Simulation summary

We ran HISS on interstitial Fe in beta-Si3N4 (P63/m) (net spin 2 μB at charge -2 and 1 μB at charge -3) (remark: the same atoms are lower as another defect; may be a broken-symmetry spin state; such values missed their lab check) and found that its photoluminescence linewidth at 0 K for recombination of a valence-band hole with the defect in charge state -3 is 0.50 eV. We ran HSE06 on Ir_{i} in α-quartz SiO2 (net spin 0 μB at charge +3 and 1 μB at charge +2, in a metastable form at charge +2) (remark: a lower electronic state was found; an unsure charge correction; such values missed their lab check) and found that its PL band width W(0 K) for electron capture by the +3 state is 0.58 eV. When Bi_{Si} in Si (net spin 0 μB at charge +1 and 1 μB at charge 0) is calculated with HSE06 (remark: depends on the cell's size; such values missed their lab check), the photoluminescence linewidth at 0 K for recombination of a valence-band hole with the defect in charge state 0 is 0.05 eV. We ran HISS on Au_{i} in α-Al2O3 (net spin 1 μB at charge +2 and 0 μB at charge +1) (remark: the same atoms are lower as another defect; it has rearranged away from the named sites; such values missed their lab check) and found that its PL band width W(0 K) for electron capture by the +2 state is 0.62 eV and its photoluminescence linewidth at 0 K for recombination of a valence-band hole with the defect in charge state +1 is 0.55 eV. When Mn on Hf's site in HfZrO4 (Pc) (net spin 3 μB at charge 0 and 4 μB at charge -1) is calculated with DD-r2SCAN (remark: the host also self-traps holes; such values missed their lab check), the photoluminescence linewidth at 0 K for recombination of a valence-band hole with the defect in charge state -1 is 0.50 eV. We ran HISS on Mo_{i} in GaN (net spin 2 μB at charge +2 and 1 μB at charge +1) (remark: such values missed their lab check) and found that its PL band width W(0 K) for electron capture by the +2 state is 0.33 eV. We ran r2SCAN on a vacancy of C in 4H-SiC (P63mc) (on the quasi-cubic site of C, net spin 1 μB at charge +1 and 0 μB at charge 0, in a metastable form at charge 0) (remark: a lower electronic state was found; such values missed their lab check) and found that its PL band width W(0 K) for electron capture by the +1 state is 0.38 eV and its photoluminescence linewidth at 0 K for recombination of a valence-band hole with the defect in charge state 0 is 0.43 eV. When N_{i}-H_{i} in baddeleyite-type HfO2 (net spin 1 μB at charge +1 and 0 μB at charge 0, in a metastable form at charge 0) is calculated with DD-r2SCAN (remark: one charge is never the lowest (negative U); the host also self-traps holes; such values missed their lab check), the photoluminescence linewidth at 0 K for recombination of a valence-band hole with the defect in charge state 0 is 0.57 eV.